Simulation summary

crystal, space group, case, theory, remark, energy relative to the rock-salt phase [meV atom⁻¹]
NSc, P6₃/mmc, initial structure: P3̄m1, DFT (r2SCAN), doubtful: it includes the strain energy of another functional's geometry, 283.3
CsCl-type BrCs, Pm3̄m, -, MACE-MPA-0+D3(BJ) (machine-learned potential), -, 4.61
CHf, P6₃/mmc, -, DFT (r2SCAN), doubtful: it includes the strain energy of another functional's geometry, 256.7
BaS, Pm3̄m, -, DFT (PBE), -, 218.1
B4 MgO, -, -, rigid-ion Morse (force field), -, 135.4
GeS, R3m, -, rev-vdW-DF2, -, -11.32
WC-type HfN, -, -, revPBE, doubtful: it includes the strain energy of another functional's geometry, 376.3
B2 AgCl, -, -, PBE+D3(BJ), -, 94.09